Calculated properties

Calculations on the (110) surface plane of cubic TaRhCoZn (space group F-43m, #216) (6.4-Å-thick slab) with HSE (remark: doubtful: it includes the strain energy of another functional's geometry) yield a specific surface energy of 2.37 J/m^2.
With HSE06+D3(BJ), we obtain for a sheet of Pd5SnTe2 (space group I4/mmm) (1 layer) (remark: doubtful) a work function of 4.56 eV.
With r²SCAN, we obtain for the (100) surface plane of monoclinic Pd5Sn (space group C2/m, #12) (8.3-Å-thick slab) a work function of 4.65 eV.
With N12, we obtain for monoclinic ordered Mg0.2Hg0.8S0.2Te0.7Se0.1 (space group Pm, #6) (remark: doubtful: it includes the strain energy of another functional's geometry) a ΔE_f of -0.23 eV/atom.
Calculations on the (001) surface of MoCoGe (space group Pnma) (3.5 Å film) with GGA-PBEsol yield a calculated VBM–CBM gap of 0.00 eV.
With r²SCAN, we obtain for Sn substituting for Ga in chalcopyrite CuGaS2 (space group I-42d) (1 in 8) a ΔE_sub of 2.11 eV.
With PBEsol+D3, we obtain for the (100) surface plane of tetragonal CdIn2GeAs4 (space group I-42m, #121) (6.0-Å-thick slab) a calculated VBM–CBM gap of 0.62 eV.
Calculations on Mg4Hf4SbAs3 (space group Amm2) with GGA-PBEsol yield a ΔE_f of -0.53 eV/atom.